DFT results

| Compound | System | Theory | Remark | Transition-state energy relative to the separated reactants [eV] | Activation barrier from the adsorbed state [eV] | Shift of the transition-state energy by the inhibitor, inhibited less uninhibited surface, each at its best site [eV] | Reaction energy from the separated reactants to the adsorbed products [eV] | Overall reaction energy, separated reactants to separated products [eV] |
|---|---|---|---|---|---|---|---|---|
| methylated amorphous SiO2 (a model of SiOCH), with 2.8 Si-CH3 and 1.4 OH per nm² | reaction O-H* + Ru(EtCp)2 → O-Ru(EtCp)* + EtCpH (Ru(EtCp)2 = bis(ethylcyclopentadienyl)ruthenium) at a full inhibitor layer of octylphosphonic acid (bound by OctPO3H2 + OH* → PC8H18O3* + H2O; 0.7 per nm²), 1.45 nm² cell | rev-vdW-DF2//r2SCAN+rVV10 | not checked against measurements; one patch of a glass that a learned potential made; the slab may have a lower form | 1.61 | 2.43 | 0.41 | 0.90 | 2.33 |